bixbyite indium(III) oxide [#206], (Ti_In + C_O) complex, charge +2, C1 symmetry, local vibrational mode: the 2nd highest of 2, mainly a stretch of Ti-C
functional: HSE06 at r2SCAN's lattice
remark: its lab check passed, but had no case like this
vibrational frequency in the harmonic approximation: 704 1/cm

CH adsorbed on N-precovered Ir(111) with 5.8 N atoms per nm², surface cell area 1.03 nm²
functional: RPBE//rev-vdW-DF2
remark: the same calculation in rev-vdW-DF2 missed its lab check on clean surfaces
formation energy relative to CH4(g) and H2(g): 1.57 eV
weakening of adsorption relative to the clean surface (positive if weaker): 0.75 eV

Ge–Ge bond-breaking reaction of N(CH3)4⁺/OH⁻ with GeH(GeH3)2-GeH3, a cluster model for germanium, in water, with 3 extra waters treated explicitly, 1 mol L⁻¹ preassembled etchant, direct pathway involving no adduct
functional: PBE0-D3(BJ)/SMD//B3LYP-D4
remark: this method missed its lab check; ωB97M-V's barriers for Ge and SiGe are far above those from measured etch rates
ΔG‡(25 °C, largest rise from reactants or any earlier minimum): 100.9 kJ/mol
log10(k_Eyring/s⁻¹) per bond at 25 °C with 1 mol/L pre-associated etchant: -4.9

clean CoSi2(111) surface with Si–Co–Si trilayer termination, Ga atom (in a molecule with no bond to the surface; bonded to 3 C) of intact adsorbed GaEt3, 0.91 nm⁻² coverage
functional: RPBE ΔSCF on r2SCAN+rVV10 geometries
remark: its lab check passed, but had no case like this; its calibration, in a metal, may not carry over; at best metastable, as a reacted form is lower; a charge-transfer final state, so the main line may lie higher
EB(Ga 2p3/2) (EF = 0, calibrated to one experimental line): 1115.10 eV

gas-phase protolysis Rh(C2H4)2(acac) + PH3 → Rh(C2H4)2(PH2) + Hacac, Hacac: acetylacetone (enol), acac: acetylacetonate
functional: PW6B95-D3(BJ)//ωB97X-D3(BJ)
remark: the same calculation in ωB97M-V missed its lab check on transition metals' reaction enthalpies
298 K reaction enthalpy: 74.6 kJ/mol

MFM capacitor at 0 V (ferroelectric: Pca21 Hf0.5Zr0.5O2 (111), both electrodes: Rh (111)), 6 cation planes thick, ordered alloy, fcc Rh strained to fit the film, abrupt single-domain model, polarization counted from cubic fluorite, with 1/2 N added for each outermost cation at its top interface, polarized toward the top interface, at the interface that the polarization points away from
functional: r2SCAN+rVV10
remark: not checked against measurements
area-normalised count of contacts from film hafnium to electrode rhodium: 15.5 per nm²
d_min(Hf_film–Rh_electrode): 2.96 Å
average Hf(film)–Rh(electrode) bond length: 3.39 Å

Zr(CH3)2Cp adsorbed on Al-terminated D023-ZrAl3(110)
functional: optB88-vdW//rev-vdW-DF2
remark: the same calculation in rev-vdW-DF2 missed its lab check
formation energy relative to Zr(s), CH4(g) and H2(g): 4.39 eV

bare Ru(0001), band of the in-plane vibration of H bonded to three Ru (mixed with the bend of NH bonded to three Ru; 2 modes per cell) at the reacting site after the step NH2* → NH* + H* (earlier: NH2 is adsorbed alone), 1.0 nm² cell
functional: r2SCAN+rVV10
remark: the product may have lower forms
portion of the band attributable to the stated motion: 66 %

corundum (aluminum oxide), Rh_Al defect, charge -2, spin 1, about C3 symmetry, nucleus: Al with 6 O at 1.81 to 2.08 Å, 2.75 Å from the atom with the most spin, mean of 3 alike
functional: hybrid DFT (HSE06)
²⁷Al quadrupolar coupling constant: -3.16 MHz
EFG asymmetry parameter η: 0.38
integrated spin magnetization in the atom's Voronoi volume: -0.002 electrons
s-orbital spin population in the atom's PAW sphere: -0.001 electrons
p contribution to the site's PAW-sphere spin magnetisation: -0.001 electrons

aluminum nitride [#186], S substituting for N at a mixed (a+c) threading dislocation, 1/3⟨11-23⟩ dislocation on (1-100), line parallel to [0001], energetically preferred core among those found, defect–defect distance along the line 10.0 Å
functional: DFT (r2SCAN)
S nearest-neighbour distance at the dislocation core (q = 0): 2.28 Å
q_Löwdin(S) at the dislocation core, defect charge q = 0: -0.29 e
distance from the dislocation core center to the most stable site, q = 0: 3.7 Å
excess Voronoi volume, in the undecorated dislocation core, of the lowest-energy site for defect charge 0: 17.2 %

O vacancy with added N near the amorphous SiO2/amorphous InGaZnO4 interface, 1.3 Å deep in a-InGaZnO4, measured from interface 1
functional: DFT (r2SCAN)
remark: one site in one model; shallow levels aren't counted; the passivant doesn't stay bonded at the defect; includes a wider rearrangement of the stack; a more oxidized form may be more stable
thermodynamically stable charge state with EF at the valence band maximum of amorphous InGaZnO4: 5 e

niobium disilicide [#180], migration of the tungsten interstitial
functional: optB86b-vdW on r2SCAN geometries
remark: not checked against measurements
activation energy for migration in three dimensions: 0.86 eV
solution energy at the highest saddle point, relative to bulk W: 5.84 eV